With r²SCAN on HSE06 geometries, we obtain for a C–Si defect pair (Cᵢ–Si(C)) in 4H-SiC (4H polytype, charge +1, spin 1/2, on the quasi-cubic site of C, about Cs symmetry, nucleus: C with 1 C at 1.43 Å and 3 Si at 1.81 to 1.85 Å, 1.43 Å from the atom with the most spin) (remark: this charge is never the stable one) an integrated spin magnetization in the atom's Voronoi volume of 0.057 electrons. With HSE06, we obtain for a W–La defect pair (W(Hf)–La(Hf)) in monoclinic HfO₂ [P2₁/c] (charge -2, spin 3/2, about C1 symmetry, nucleus: Hf with 7 O at 2.03 to 2.27 Å, 3.35 Å from the atom with the most spin) an integrated spin magnetization in the atom's Voronoi volume of 0.010 electrons, a net s-electron spin within the atom's projector augmented-wave sphere of 0.001 electrons and a d-orbital spin population in the atom's PAW sphere of 0.010 electrons.